Calculated properties

hydroxylated alpha-phase Al2O3 (0001) with 15.3 × 10¹⁴ bridging OH groups per cm², Al atom (in C4H10AlO3; bonded to 2 C and O, and to 2 O of the surface) of the adsorbed product of the step O-AlEt2* + O3 → O-AlEt(CH2CH2-OOOH)* (earlier: AlEt3 monomer binds at O-H and loses Et as C2H6), adsorption density 0.73 nm⁻² by PBEsol ΔSCF on r²SCAN+rVV10 geometries (remark: its lab check passed, but had no case like this; the product may have lower forms) => core-level Al 2p3/2 binding-energy shift (relative to the substrate's own line) -0.22 eV
bare AlN(10-10), surface Al atom (bonded to 3 N, and to Cl of the adsorbate; level with the adsorbate-free surface's top heavy atom; Al-N 1.79 to 1.90 Å, Al-adsorbate Cl 2.26 Å; one of 2 alike) beside the adsorbed product of the step TiCl4 → TiCl3* + Cl*, coverage 1.08 per nm² by PBEsol ΔSCF on r²SCAN+rVV10 geometries (remark: its lab check passed, but had no case like this; the product may have lower forms) => core-level Al 2p3/2 binding-energy shift (relative to the substrate's own line) 0.34 eV